First-principles data

Q: What does r2SCAN+rVV10 with HSE06 band edges give for a Nb(110)/TeO₃(112̄0) stack (remark: this method failed a lab check: a barrier's change between two metals on one substrate)?
A: The electron barrier is -0.291 eV and the hole barrier is 3.44 eV.

Q: What does r2SCAN+rVV10 with HSE06 band edges give for a Ta(100)/monoclinic HfO₂(111̄) stack (remark: this method failed a lab check: a barrier's change between two metals on one substrate)?
A: The electron barrier is 1.35 eV and the hole barrier is 4.32 eV.

Task: estimate the r2SCAN+rVV10 with HSE06 band edges result for a hexagonal C(0001)/AlN(101̄0) stack (remark: this method failed a lab check: a barrier's change between two metals on one substrate).
Answer: electron barrier 3.63 eV and hole barrier 2.01 eV

Task: estimate the r2SCAN+rVV10 with HSE06 band edges result for a CuSe₂(010)/cubic ZrO₂(110) stack (remark: this method failed a lab check: a barrier's change between two metals on one substrate).
Answer: electron barrier 3.92 eV and hole barrier 1.07 eV

Task: estimate the r2SCAN+rVV10 with HSE06 band edges result for a TiN(100)/Al₄CO₄(010) stack (remark: this method failed a lab check: a barrier's change between two metals on one substrate).
Answer: electron barrier 1.30 eV and hole barrier 3.91 eV

Task: estimate the r2SCAN+rVV10 with HSE06 band edges result for a Sr(0001)/MoSe₂(0001) stack (remark: this method failed a lab check: a barrier's change between two metals on one substrate).
Answer: electron barrier 0.436 eV and hole barrier 0.965 eV

Task: estimate the r2SCAN+rVV10 with HSE06 band edges result for a Fe₃Si(111)/InSe(0001) [P6₃/mmc] stack (remark: this method failed a lab check: a barrier's change between two metals on one substrate).
Answer: electron barrier 0.965 eV and hole barrier 0.157 eV

Task: estimate the r2SCAN+rVV10 with HSE06 band edges result for Pt(111)/1L GaS (remark: this method failed a lab check: a barrier's change between two contacts, against spectra).
Answer: electron barrier 1.10 eV and hole barrier 2.17 eV

Q: What does r2SCAN+rVV10 with HSE06 band edges give for Pd(111) on LaGaO3(120) (orthorhombic perovskite structure)?
A: The electron barrier is 2.98 eV.

Task: estimate the r2SCAN+rVV10 with HSE06 band edges result for an Ir(111)/KNdTe₂(0001) stack (remark: this method failed a lab check: a barrier's change between two metals on one substrate; 4f levels left out).
Answer: electron barrier 1.77 eV and hole barrier -0.185 eV

Task: estimate the r2SCAN+rVV10 with HSE06 band edges result for a Na(110)/Li₂CN₂(101) stack (remark: this method failed a lab check: a barrier's change between two metals on one substrate).
Answer: electron barrier 1.48 eV and hole barrier 3.44 eV

Task: estimate the r2SCAN+rVV10 with HSE06 band edges result for monolayer InSe on In(001) (remark: this method failed a lab check: a barrier's change between two contacts, against spectra).
Answer: electron barrier 0.125 eV and hole barrier 2.29 eV